First-principles data

| Formula | Space group | Theory | Result | expt. |
|---|---|---|---|---|
| trigonal RbCr(SeO4)2 | No. 147 | r²SCAN | quadrupole coupling size (Cr) 4.23 MHz; highest NQR line (Cr) 2.11 MHz; field gradient Vzz (Se) -7.09 ×10²¹ V/m²; field gradient's asymmetry (Se) 0.00 | - |
| Cs2CeCl5 | Pnma | r2SCAN+U | magnetisation 0.043 T | - |
| rhombohedral SrMgRhCu | No. 160 | r²SCAN | states at the Fermi level per eV per atom of its element (Sr 4d) 0.43; states at the Fermi level per eV per atom of its element (Rh 4d) 0.54; states at the Fermi level per eV per atom of its element (Cu 3d) 0.089 | - |
| monoclinic AgCu3Se2 | No. 12 | r²SCAN | volume 17 Å³/atom | - |
| orthorhombic Y3CuGa2 | No. 62 | r²SCAN | states at the Fermi level 0.67 per eV per atom | - |
| triclinic C2H7GdO8S | No. 2 | r2SCAN+rVV10 shifted to the HSE06 gap | refractive index at long wavelengths 1.63; electronic permittivity 2.64; refractive index at 589 nm 1.64; birefringence at long wavelengths 0.061; birefringence at 589 nm 0.064; Abbe number 77 | - |
| CaYSc2Se4 | P2/m | r²SCAN | field gradient Vzz (Ca) -0.15 ×10²¹ V/m²; field gradient's asymmetry (Ca) 0.32; quadrupole coupling size (Ca) 0.152 MHz; highest NQR line (Ca) 0.032 MHz; field gradient Vzz (Y) -0.13 ×10²¹ V/m²; field gradient's asymmetry (Y) 0.43 | - |
| Sr2CaRh | Cmcm | r2SCAN+rVV10 | mean Bader charge (Sr) 1.02 e; mean Bader charge (Ca) 0.69 e; mean Bader charge (Rh) -2.72 e | - |
| orthorhombic K5TcO4Cl2 | No. 38 | r²SCAN | hole mass (along b) 30 m_e | - |
| monoclinic Se | No. 15 | r2SCAN+rVV10 shifted to the HSE06 gap | refractive index at long wavelengths 3.06; electronic permittivity 9.36; refractive index at 589 nm 3.37; birefringence at long wavelengths 1.000; birefringence at 589 nm 1.216; onset of direct absorption at 1 per μm 1.19 eV | Se (amorphous): electronic permittivity 6.6 (298 K); Se (amorphous, glassy): refractive index 2.78 (at 589.3 nm); Se (trigonal, P3121): size of the birefringence 1.04 |
| BaNi2Sn2 | C2/m | r²SCAN | plasma frequency 3.89 eV; rms Fermi velocity 5.15 ×10⁵ m/s; resistivity times mean free path 17.6 ×10⁻¹⁶ Ω m²; lowest plasma frequency 3.30 eV; highest plasma frequency 4.68 eV; resistivity times mean free path along best axis 11.7 ×10⁻¹⁶ Ω m² | - |
| MnTi4Te8 | C2/m | r2SCAN+rVV10 | plasma frequency 1.59 eV; rms Fermi velocity 2.37 ×10⁵ m/s; resistivity times mean free path 52.7 ×10⁻¹⁶ Ω m²; lowest plasma frequency 1.03 eV; highest plasma frequency 1.83 eV; resistivity times mean free path along best axis 41.9 ×10⁻¹⁶ Ω m² | - |
| orthorhombic Sc4FeSe | No. 62 | r²SCAN | volume 20 Å³/atom | - |
| tetragonal Ag2HgSnS4 | No. 121 | r2SCAN+SOC | r2SCAN gap with the coupling 0.27 eV | Ag2HgSnS4 (orthorhombic): band gap 1.45 eV (77 K) |
| tetragonal MnAuZn2 | No. 139 | r²SCAN | interband ε2 (3 eV) 11; interband ε2 (5 eV) 6.5 | - |
| monoclinic Cs2ThBr4Cl2 | No. 12 | r2SCAN+rVV10 | field gradient Vzz (Cl) 0.46 ×10²¹ V/m²; field gradient's asymmetry (Cl) 0.75; quadrupole coupling size (Cl) 0.903 MHz; highest NQR line (Cl) 0.492 MHz | - |